Computed values

| formula | symmetry | system | method | remark | result |
|---|---|---|---|---|---|
| Ge-O bond breaking by F⁻(aq) in SiGe modeled as a GeH₂(SiH₃)-OH cluster | - | 3 further explicit waters, etchant at 1 mol/L, associative path | LC-ωPBE-D3(BJ)/SMD//B3LYP-D4 | this method missed its lab check; the change with temperature is unreliable; rough, as its top isn't a saddle | log10 of the per-bond transition state theory rate in s⁻¹ at 80 °C in 1 M etchant -1.9 |
| [Pt(C₆H₅N₃)(OH)₄(H₂O)](aq) | - | octahedral, singlet, ligand bound by 1 ring N, protonated at ring N; ligand, in any protonation state: benzotriazole | B3LYP-D4/C-PCM with no outer waters | - | Pt–N(ring) bond length 2.053 angstrom; shortest bond distance r(Pt–OH) 1.964 angstrom; longest Pt–OH bond length 2.019 angstrom; Pt–O(H2O) bond length 2.111 angstrom |
| Si-CH₃-capped amorphous SiO₂ with 4.1 groups per nm² | - | one impact of a neutral 25 eV Kr atom, incident along the normal, on a line that passes 0.98 Å from H 1.2 Å above the top and 1.54 Å from H 1.4 Å above the top, slab at 0 K, at the moment of the greatest force on the projectile | DFT-r2SCAN | not checked against measurements; one trajectory, not a mean; a learned potential made the glass | E_pot relative to the resting slab plus the isolated projectile 6.56 eV |
| corundum (Al₂O₃) | - | Cl incorporated on the O sublattice paired with Hf incorporated on the Al sublattice, in its lowest form at each charge | DD-r2SCAN | the pair may not be bound; not checked against measurements | ΔV_rel (q = +2, EF = EV) 21.1 Å^3; relaxation volume of the defect with charge +2, electron chemical potential at the CBM 37.2 Å^3; rate of change of the formation energy with equibiaxial tensile strain in (001), charge +2, Fermi level at the top of the valence band -456 meV/%; minimum ∂E_form/∂ε over orientations, uniaxial tension along [100] with lateral relaxation, charge state +2, Fermi level at Ev -199 meV/%; formation energy change per unit tensile strain under [100] uniaxial stress, highest value over orientations, q = +2, EF at the valence band maximum -140 meV/% |
| w-AlN | - | Ga incorporated on the Al sublattice paired with a vacancy on the N sublattice, charge 0, spin 1/2, about C1 symmetry, nucleus: N with 4 Al at 1.87 to 1.89 Å, 4.44 Å from the atom with the most spin | r2SCAN on HSE06 geometries | - | ¹⁴N quadrupole coupling constant e²qQ/h 0.17 MHz; net unpaired spin inside the atomic Voronoi polyhedron 0.042 electrons |
| a free-standing (101) film of 6 cation layers cut from tetragonal (P42/nmc) ZrO2 | - | indexed on a 3.6 × 3.6 × 5.2 Å cell, with 2 H2O taken up on each face per 45 Å² cell | r2SCAN+rVV10 | not checked against measurements | cation layer 1 effective coordination number (layers numbered from the surface, mean of top and bottom) 5.8; cation layer 2 effective coordination number (layers numbered from the surface, mean of top and bottom) 6.3; cation layer 3 effective coordination number (layers numbered from the surface, mean of top and bottom) 6.5 |
| diamond cubic Si | - | substitutional Bi paired with a Si interstitial, charge 0, spin 1/2, about Cs symmetry, nucleus: Si with 4 Si at 2.33 to 2.37 Å, 5.27 Å from the atom with the most spin, mean of 2 alike | DFT-HSE06 | the isotropic part lacks core polarization | eigenvalue of A(²⁹Si) closest to zero -20.8 MHz; ²⁹Si principal hyperfine coupling constant (intermediate in magnitude) -21.0 MHz; ²⁹Si HF tensor principal value Aii (largest in magnitude) -25.5 MHz |
| a 6-atom Fe cluster on monolayer 1T-PtSe2 | - | lowest form found, unreacted with the surface | rev-vdW-DF2 | the same calculation in r2SCAN+rVV10 missed its lab check; a larger cell may hold a lower, longer shape; rests on an intact structure that is metastable against reacting with the surface | cluster binding energy per atom vs. separated adatoms on the surface (positive = bound) 0.93 eV; energy required to detach a single atom from the cluster onto the bare surface as an isolated adatom 1.46 eV; E_form per atom (vs. bulk metal) 1.77 eV; cohesive energy per atom of the adsorbed cluster, including its bonding to the surface, vs. free atoms (positive = bound) 3.26 eV; reaction energy for dissociation into adsorbed fragments of 3 and 3 atoms 2.35 eV |
| reaction Hf(NH3)Cp2Cl2* → Hf(NH2)Cp2Cl2* + H* on Hf/N-terminated HfN(100) | - | - | harmonic transition-state theory on r2SCAN+rVV10//rev-vdW-DF2 | the same calculation in rev-vdW-DF2 missed its lab check on barriers; an adsorbate's ring lies on the surface, and has nearly left its metal; the barrier may be far too high, as the path may not begin at the reactant's lowest pose; only an estimate, as no saddle converged | log10 of the reverse rate coefficient in s⁻¹ per surface site at 300 °C, for unit coverages of the reacting species -15.1 |
| zinc blende SiC | - | Al incorporated on the Si sublattice paired with H in an interstitial position, 3C polytype, charge 0, Cs symmetry, atom: the defect's Al, with 1 H and 4 C as neighbours | DFT-r2SCAN | - | largest eigenvalue of the on-site force-constant matrix (all other atoms held fixed) 25.8 eV/Å²; intermediate principal value of the onsite force-constant tensor Φii (all other atoms clamped) 24.4 eV/Å²; smallest eigenvalue of the on-site force-constant matrix with all other atoms held fixed 11.3 eV/Å² |
| otherwise bare GaAs(110) | - | reaction AsH2C(CH3)3(g) + CH3* → AsHC(CH3)3* + CH4(g) (exchange with a surface group; the molecule's H atom bonds to the surface group's C atom, and the rest of the molecule stays on the surface) at a surface Ga atom, a neighbouring As bears H, 1.35 nm² cell | r2SCAN+rVV10 | - | transition-state interatomic distance of the H–C bond made in the reaction 1.43 angstrom; R(As-H) in the transition-state geometry, bond broken 1.84 angstrom; R(Ga-C) in the transition-state geometry, bond broken 2.16 angstrom; lower bound on the imaginary vibrational wavenumber of the transition state 1142 1/cm |
| IrO2 | P42/mnm | interstitial B, most stable site, B next to 4 O | DFT-r2SCAN | - | Bader charge on B 2.39 e; V_Bader(B) 1.2 Å^3 |